First-principles data

We ran DFT (r2SCAN) on AgAu₂Gd₂ (space group I4mm) and found that its mass density is 12.10 g/cm³, its energy relative to competing phases is 54 meV atom⁻¹, its atomisation energy per atom is 4.22 eV atom⁻¹ and its density of states at the Fermi level is 0.50 per eV per atom.
When EuMg₂N₄Nb (space group Fmm2) is calculated with the free ion's multiplets, the theoretical free-ion effective moment per f ion at 300 K is 3.1 μB.
We ran DFT (r2SCAN) on F₁₃Pd₂Tl₅ (space group Cmmm) and found that its net spin moment is 0.00 μ_B/atom.
We ran r2SCAN+U on Co₃F₈ (space group C2/m) and found that its calculated smallest direct gap is 1.79 eV.
We ran DFT (r2SCAN) on As₂K₂Ni (space group Cmcm) and found that its net spin moment is 0.10 μ_B/atom.
We ran DFT (r2SCAN) on B₃FO₄ (space group Pca2₁) and found that its volume per atom is 8.2 Å³ per atom.
When strontium nitride bromide (Sr₂NBr) (space group R3̄m) is calculated with hybrid DFT (HSE06), the calculated smallest direct gap is 2.90 eV.
We ran DFT (r2SCAN) on EuGa₂H₈ (space group C2/m) and found that its formation energy from the elements is -0.17 eV atom⁻¹.